{"compound": "Zr₂Pt₂GaBi(110) surface", "space_group": "I4̄2d, no. 122", "system": "8.9 Å film", "method": "HSEsol+SOC", "ionization energy [eV]": 4.0}
{"compound": "aluminium tetraoxycarbide (Al₄CO₄)", "space_group": "Cmc2₁, no. 36", "system": "O-site S (site 2 of 3), 6.25% S", "method": "HSE12", "computed widest gap near the Fermi level [eV]": 3.664, "computed gap between filled and empty levels [eV]": 3.664}
{"compound": "LiCrSe₂", "system": "(11-20) film, about 7 Å thick ({110} on the underlying cubic axes), with Na for the outermost Li", "method": "HSEsol", "magnetic moment [μB per atom]": 0.8}
{"compound": "YNiP", "space_group": "P6₃/mmc, no. 194", "method": "PBEsol+DMFT", "largest lasting moment of a d shell in the paramagnet [μB]": 0.036, "largest instantaneous moment of a d shell [μB]": 0.981}
{"compound": "ZnIn₂SnSb₄(100) surface", "space_group": "I4̄2m, no. 121", "system": "9.6 Å film", "method": "HSE06 hybrid DFT", "electron affinity [eV]": 4.4}
{"compound": "AlB₂P₂As", "space_group": "C2, no. 5", "system": "P-site Sb (next to 2 Al and 2 B), 1 in 12", "method": "PET-OMat-S (machine-learned potential)", "substitution energy [eV]": 1.6}
{"compound": "Na₂AgPbCl₆", "space_group": "R3, no. 146", "system": "neutral antisite Ag on the Na sublattice (site 2 of 2), 30-atom cell, from the pure elements", "method": "r2SCAN+rVV10", "formation energy [eV]": 3.0}
{"compound": "CaZnSbH(112̄0) surface", "space_group": "R3m, no. 160", "system": "4.3 Å film", "method": "GGA-PBEsol", "ionization energy [eV]": 4.5}
{"compound": "Ba2F5", "space_group": "Ibam", "system": "Se substituting for F (site 2 of 3), 1 in 20", "method": "SevenNet-l3i5 (machine-learned potential)", "substitution energy [eV]": -3.2}
{"compound": "FrCrSe₂(112̄0) surface", "space_group": "R3̄m, no. 166", "system": "7.7 Å film", "method": "r2SCAN meta-GGA", "mean distance to the nearest neighbour [Å]": 2.764, "distance between the film's outermost nuclei [Å]": 7.360, "shortest distance between two atoms [Å]": 2.413}
{"compound": "Mg₄Te₃SO₁₆", "space_group": "P4̄3m, no. 215", "method": "r2SCAN meta-GGA", "density [g/cm³]": 2.178, "mean distance to the nearest neighbour [Å]": 1.744, "lattice constant a [Å]": 8.367, "mean distance from S to its 4 nearest neighbours [Å]": 1.466, "mean distance from Te to its 4 nearest neighbours [Å]": 1.793}
{"compound": "Fe₇Co(100) surface", "space_group": "I4/mmm, no. 139", "system": "4.0 Å film", "method": "r2SCAN meta-GGA", "computed band gap [eV]": 0.0}